Computed values

Calculations on a neutral Al interstitial in BaMg7Al5 (space group Cm) (26-atom cell) with rSCAN yield a DOS within ~0.4 eV of EF of 0.383 states/eV per atom. With BEEF-vdW, we obtain for cubic Ba₂MgRuO₆ (space group Fm3̄m) (remark: not the ground state) a DOS within ~0.4 eV of EF of 0.377 states/eV per atom, a spin polarization near EF of 73.27 % and a max. atomic spin moment ms of 1.252 Bohr magnetons. With TM, we obtain for a neutral vacant platinum site (site 2 of 3) in orthorhombic Pt₅Sn (space group Cmmm) (36 atoms per supercell) a DOS within ~0.4 eV of EF of 0.762 states/eV per atom. Calculations on trigonal Li₂UN₂ (space group P3̄m1) with DFT (PBEsol) yield a lattice parameter a of 3.448 angstrom, a c-axis lattice parameter of 5.480 angstrom, a ρ_calc of 8.237 g/cm³, a ⟨dNN⟩ of 2.147 angstrom and a minimum nearest-neighbour distance of 2.100 angstrom. Calculations on the (10-10) surface of Nb2Cu3Al (space group P63/mmc) (4.3 Å film) with HSE12s yield a magnetization M of 0.0 μ_B/atom. With vdW-DF2, we obtain for a neutral vacant vanadium site in hexagonal VPdS₂ (space group P6̄m2) (vs. pure elements, 36 atoms/cell) (remark: doubtful: it includes the strain energy of another functional's geometry) a defect formation energy of 3.3 eV. Calculations on a copper-for-silver substitution in hexagonal Ba₄MgAg₂ (space group P6₃/mmc) (1 out of 12) with HSE06 hybrid DFT yield a DOS within ~0.4 eV of EF of 0.830 states/eV per atom. Calculations on orthorhombic Ta₃W₁₃ (space group Amm2) with r2SCAN meta-GGA yield a DOS within ~0.4 eV of EF of 0.362 states/eV per atom. With r2SCAN meta-GGA, we obtain for the hexagonal Y₄InSnC₂(112̄0) surface (space group P6̄m2) (d_slab = 5.4 Å) a surface energy σ of 1.2 J/m². With HSE06 hybrid DFT, we obtain for monoclinic Ca₈Ga₂Si (space group C2/m) a DOS within ~0.4 eV of EF of 0.428 states/eV per atom. Calculations on the hexagonal TaW₃N₄(112̄0) surface (space group P6̄m2) (d_slab = 4.3 Å) with HSE06 hybrid DFT (remark: doubtful: it includes the strain energy of another functional's geometry) yield a surface energy σ of 2.4 J/m². Calculations on a chlorine-for-fluorine substitution (site 1 of 3) in monoclinic MgAu₂F₈ (space group C2/m) (1 out of 24) with rVV10 (remark: doubtful: two programs disagree under rVV10) yield a computed widest band gap in the vicinity of the Fermi level of 1.218 eV and a computed gap between the highest occupied and lowest unoccupied levels of 1.218 eV.